r2SCAN+rVV10//rev-vdW-DF2 gives gaseous AlC6H16N in the saturated vapor over solid Al2(NiPr2)2H4 (molecular crystal, sp. gr. C2/c, Z(primitive) = 2) (remark: the same calculation in rev-vdW-DF2 missed its lab check on differences between like compounds; melting and decomposition are ignored) a molar fraction at a saturation vapour pressure of 1 Torr of 0.00011.
r2SCAN+rVV10//rev-vdW-DF2 gives gaseous MnC12H17N3 in the saturated vapor over solid Mn2(C7H12N3)2(C5H5)2 (C7H12N3 has SMILES C1CN=C2[N-]CCCN2C1) (molecular solid, space group: P$\bar{1}$, formula units per primitive cell: 1) (remark: the same calculation in rev-vdW-DF2 missed its lab check on differences between like compounds; melting and decomposition are ignored; the crystal's bond lengths may be wrong, to judge by measurements; a very soft mode may overstate the entropy and pressure) a molar fraction at a saturation vapour pressure of 1 Torr of 0.37.
PBE0-D4//rev-vdW-DF2 gives gaseous AgC5F6HN2 in the saturated vapor over solid Ag3(C5HF6N2)3 (C5HF6N2 has SMILES FC(F)(F)c1cc(C(F)(F)F)[n-]n1) (crystalline molecular solid, P$\bar{1}$, 2 formula units per primitive unit cell, crystallographic disorder removed in the model) (remark: the same calculation in rev-vdW-DF2 missed its lab check on differences between like compounds; melting and decomposition are ignored; this method overstates metal-organics' vapor pressures, on average over tenfold; a very soft mode may overstate the entropy and pressure) a molar fraction at a saturation vapour pressure of 1 Torr of 2.9e-16.
r2SCAN+rVV10//rev-vdW-DF2 gives gaseous HfC17H35NO5 in the saturated vapor over solid Hf2(C8H14NO2)2(OiPr)6 (C8H14NO2 has SMILES COCCN=C(C)C=C(C)[O-]) (molecular lattice, sp. gr. P$\bar{1}$, primitive-cell Z = 1, hypothetical packing borrowed from the Zr congener) (remark: the same calculation in rev-vdW-DF2 missed its lab check on differences between like compounds; melting and decomposition are ignored) a molar fraction at a saturation vapour pressure of 1 Torr of 0.99.
rev-vdW-DF2 predicts that gaseous Ti2(thd)2(OiPr)6 in the saturated vapor over solid Ti2(thd)2(OiPr)6 (molecular crystal, sp. gr. P$\bar{1}$, primitive cell with 1 formula unit, packing borrowed from the Hf analogue (hypothetical), fully ordered model of a disordered crystal) (remark: this method missed its lab check on differences between like compounds; melting and decomposition are ignored; this method overstates metal-organics' vapor pressures, on average over tenfold; a very soft mode may overstate the entropy and pressure; this functional's sublimation energies depend on the pseudopotentials) has a molar fraction at a saturation vapour pressure of 1 Torr of 6.9e-06.
r2SCAN-D4//rev-vdW-DF2 gives gaseous In2(C8H18As)2(Et)4 in the saturated vapor over solid In2(C8H18As)2(Et)4 (C8H18As has SMILES CC(C)(C)[As-]C(C)(C)C) (molecular crystal, sp. gr. P2/c, Z(primitive) = 2) (remark: the same calculation in rev-vdW-DF2 missed its lab check on differences between like compounds; melting and decomposition are ignored; this method overstates metal-organics' vapor pressures, on average over tenfold) a molar fraction at a saturation vapour pressure of 1 Torr of 1.